- LaRhC2 (space group Amm2): r2SCAN ε<sub>2</sub>^inter(0.5 eV) 1.7, ε<sub>2</sub>^inter(0.75 eV) 1.9, ε<sub>2</sub>^inter(1 eV) 2.7, ε<sub>2</sub>^inter(1.25 eV) 6.6, ε<sub>2</sub>^inter(1.5 eV) 13, ε<sub>2</sub>^inter(2 eV) 15
- Hf<sub>6</sub>ZnGa (space group P4/mmm, tetragonal): r2SCAN ε<sub>2</sub>^inter(0.5 eV) 63, ε<sub>2</sub>^inter(0.75 eV) 48, ε<sub>2</sub>^inter(1 eV) 55, ε<sub>2</sub>^inter(1.25 eV) 44, ε<sub>2</sub>^inter(1.5 eV) 36, ε<sub>2</sub>^inter(2 eV) 27
- Ag7Al2 (space group P-3m1): r2SCAN ε<sub>2</sub>^inter(3 eV) 9.4, ε<sub>2</sub>^inter(5 eV) 3.5
- YNi<sub>3</sub>Ga<sub>2</sub> (space group Cmmm, orthorhombic): r2SCAN ε<sub>2</sub>^inter(3 eV) 9.1, ε<sub>2</sub>^inter(5 eV) 7.4
- ScRhPdSb (space group F-43m, cubic): r2SCAN ε<sub>2</sub>^inter(3 eV) 11, ε<sub>2</sub>^inter(5 eV) 9.3
- InGa<sub>7</sub>Sn<sub>2</sub> (space group Cmmm, orthorhombic): r2SCAN ε<sub>2</sub>^inter(3 eV) 10, ε<sub>2</sub>^inter(5 eV) 2.2
- Hf4CuSnC2 (space group #187): r2SCAN ε<sub>2</sub>^inter(0.5 eV) 53, ε<sub>2</sub>^inter(0.75 eV) 41, ε<sub>2</sub>^inter(1 eV) 38, ε<sub>2</sub>^inter(1.25 eV) 33, ε<sub>2</sub>^inter(1.5 eV) 19, ε<sub>2</sub>^inter(2 eV) 14
- IrZnGa<sub>2</sub> (space group Cmcm, orthorhombic): r2SCAN ε<sub>2</sub>^inter(0.5 eV) 19, ε<sub>2</sub>^inter(0.75 eV) 25, ε<sub>2</sub>^inter(1 eV) 21, ε<sub>2</sub>^inter(1.25 eV) 20, ε<sub>2</sub>^inter(1.5 eV) 21, ε<sub>2</sub>^inter(2 eV) 16